Simulation summary

Crystal & Symmetry & System & Theory & Remark & ²⁷Al isotropic hyperfine coupling constant [MHz] & b(²⁷Al) = (A∥ − A_iso)/2 [MHz] \\
\hline
w-AlN & - & (Y_Al + Zr_Al) complex, charge -1, spin 1, about Cs symmetry, nucleus: Al with 4 N at 1.83 to 1.90 Å, 3.2 Å from the atom with the most spin, mean of 2 alike & HSE06 & sensitive to the k-mesh; the isotropic part lacks core polarization & 13.3 & 0.85 \\
α-Al₂O₃ & R3̄c, no. 167 & (Mg_Al + Mg_Al) complex, charge -1, spin 1/2, about C1 symmetry, nucleus: Al with 6 O at 1.83 to 2.01 Å, 1.83 Å from the atom with the most spin & r2SCAN on HSE06 geometries & the isotropic part lacks core polarization & -22.3 & 0.77 \\